Calculated properties

monoclinic calcium orthosilicate (Ca2SiO4) in C2/c by r2SCAN -> B/G 1.56, longitudinal sound velocity 6.85 km s⁻¹, speed of sound (transverse waves) 4.03 km s⁻¹, mean acoustic wave velocity 4.47 km s⁻¹, Debye characteristic temperature 559 K, theoretical minimum κ_L 1.5 W m⁻¹ K⁻¹
tetragonal zinc beryllium telluride (ZnBeTe2) in I-42d by r2SCAN shifted to the HSE06 gap+SOC -> long-wavelength refractive index 2.68, ion-clamped dielectric constant 7.19, RI at 589 nm 2.88, optical anisotropy Δn in the long-wavelength limit 0.027, optical birefringence at 589 nm 0.035, direct optical absorption onset E_onset at 1 μm⁻¹ 3.17 eV
monoclinic strontium neptunium zirconium oxide (Sr2NpZrO6) in C2/m by r2SCAN+U -> average Bader charge of Sr 1.61 e, average Bader charge of Np 2.47 e, average Bader charge of Zr 2.65 e, average Bader charge of O -1.39 e
tetragonal MgRhZn2 intermetallic in I4/mmm by r2SCAN -> energy width ΔE of the hyperbolic window 0.00 eV, mean imaginary part of the interband dielectric function from 800 to 2500 nm 19
triclinic C7H10B2O5 in P-1 by HSE06 -> calculated band gap 4.61 eV
rhombohedral CsBe2SbCl8 in R-3 by r2SCAN+rVV10 -> calculated E_g^dir 3.70 eV, calculated band gap with SOC 3.31 eV
monoclinic dirubidium rhodizonate (RbC3O3) in C2/m by r2SCAN -> minimum carbon–oxygen bond distance d_min 1.24 angstrom, minimum rubidium–oxygen bond distance d_min 2.92 angstrom
Na2MnUN4 in P2/m by r2SCAN -> spacing between the uppermost valence band and the next one of like spin 0.08 eV
Tl2Pa3Se8 in C2/m by r2SCAN+rVV10 -> minimum protactinium–selenium bond distance d_min 2.75 angstrom, minimum thallium–selenium bond distance d_min 3.21 angstrom
hexagonal vanadium chromium boride (VCrB4) in P6/mmm by r2SCAN -> ΔH_f -0.56 eV/atom
hexagonal vanadium platinum silicide (VPtSi) in P6_3/mmc by r2SCAN -> minimum platinum–silicon bond distance d_min 2.45 angstrom, d_NN(V–V) 2.71 angstrom
Zr3VPt12 in P4/mmm by r2SCAN -> DOS(E_F) 0.30 per eV per atom